First-principles data

According to Meep, on r2SCAN+D4, C5 Hf4 Ta2 in R-3m has a WGP extinction ratio at 248 nm of 36.2 dB and an optical transmission through the wire-grid polarizer (WGP) at 248 nm of 43 %.

According to DFT (r2SCAN), B3 N1 Sc3 in P-3m1 has a net magnetization of 0.00 μ_B/atom.

At the r2SCAN+U level, Mo1 O6 Pb2 Zn1 in Imm2 shows a net magnetization of 0.00 μ_B/atom.

According to DFT (r2SCAN), stannite Cu2CdSiTe4 (temperature: 300) has a highest principal lattice thermal conductivity (LTC) at 300 K from an r2SCAN phonon BTE calculation of 5.28 W/(m K), a mean κ_lat at 300 K with no phonon–isotope scattering (r2SCAN phonon BTE) of 5.03 W/(m K), a Γ_4ph/Γ_total of heat-carrying phonons at 300 K (r2SCAN, BTE) of 16.8 %, a phonon mean free path at 50% cumulative lattice thermal conductivity at 300 K (BTE, r2SCAN) of 105.8 nm, a κL along a at 300 K (BTE, r2SCAN) of 5.28 W/(m K) and a phonon thermal conductivity along b at 300 K from r²SCAN Boltzmann transport calculations of 5.28 W/(m K).

According to r2SCAN+D4, AlSe2O5F in P2/c has an atomic volume of 13.8 Å^3/atom.

At the DFT (r2SCAN) level, O5 Sc2 Zn2 in R3m shows a κL along a at 300 K (BTE, r2SCAN) of 11.79 W/(m K), a phonon thermal conductivity along b at 300 K from r²SCAN Boltzmann transport calculations of 11.79 W/(m K), a lattice thermal conductivity along the c axis at 300 K (BTE, r2SCAN) of 8.13 W/(m K), a phonon mean free path at 50% cumulative lattice thermal conductivity at 300 K (BTE, r2SCAN) of 32.6 nm, a mean κ_lat at 300 K with no phonon–isotope scattering (r2SCAN phonon BTE) of 10.75 W/(m K) and a Γ_4ph/Γ_total of heat-carrying phonons at 300 K (r2SCAN, BTE) of 8.8 %.

At the r2SCAN with spin-orbit coupling level, Bi2Sb2C3H6Te5Cl2 in P1 shows a r²SCAN-calculated overall uniaxial share of spin polarisation at the conduction band edge of 51 % and a valence-band-edge valley splitting calculated with r²SCAN of 0.000 meV.

At the r2SCAN+U level, Ge2 Mn5 O20 Ti3 in P2/c shows a B0 of 234 GPa.

At the revTPSS level, Al4 Zn1 in I4/m shows a net magnetization of 0.00 μ_B/atom.

At the r2SCAN+rVV10 level, Tl3PbZrTe4I in P41 shows an atomic volume of 34.8 Å^3/atom.

According to DFT (r2SCAN), a (010)-oriented surface of In1 Se2 Sn2 Te1 in Imm2 has a vacuum work function of 4.02 eV.

According to DFT (r2SCAN), La2 O12 Ta3 Y1 in C2/c has a lowest zone-centre optical mode frequency of 79 1/cm, a maximum zone-center phonon frequency with LO-TO splitting of 824 1/cm, a lowest polar phonon frequency of 79 1/cm and a static birefringence of 2.24.

According to DFT (r2SCAN), BaSbO3 in Fm-3m has a B0 of 137 GPa.

According to DFT (r2SCAN), Ga1 Rb1 Te2 in C2/c has a r2SCAN high-frequency relative permittivity of 5.49.

At the DFT (r2SCAN) level, a (0001)-oriented surface of Ni3In2S2 shandite (non-spin-polarized) shows a vacuum work function of 4.75 eV.

According to DFT (r2SCAN), KAsP2O7 in C2/c has an atomic volume of 14.6 Å^3/atom.

At the DFT (r2SCAN) level, Co4 Ge2 Mn1 V1 in I41/amd shows a B0 of 209 GPa.

According to DFT (r2SCAN), Ge4 O4 Se5 Si1 Te1 in P-4 has a calculated bandgap of 2.28 eV.

At the DFT (r2SCAN) level, Mg2 O12 Si5 in P2/c shows a mass per unit volume of 2.93 g/cm³, a decomposition energy ΔEd (compound minus competing phases) of 42 meV atom⁻¹ and a cohesive energy (E_coh) of 6.21 eV per atom.

According to DFT (r2SCAN), a (102)-oriented surface of BiCuOSe (bismuth copper selenium oxide) in P4/nmm has an ionization potential (IP) of 4.03 eV.

According to phonons at Γ and the response to a field (r2SCAN), CuNbW2Te6 in Cmc21 (temperature: 600, bands: hse06, carriers: holes, doping: 19) has a static dielectric constant εs (AMSET input) of 16.9 and an effective polar optical phonon energy of 18 meV.

According to DFT (r2SCAN), B2 Ir1 Ta2 in P4/mbm has a G of 172 GPa and a Young's modulus E of 435 GPa.

At the DFT (r2SCAN) level, a (100)-oriented surface of Ba4 O19 Re6 in I23 shows a vacuum work function of 3.25 eV.

At the hybrid DFT (HSE06) level, Cr1 O6 V2 Zr1 in R3 shows a calculated minimum direct energy gap of 1.15 eV.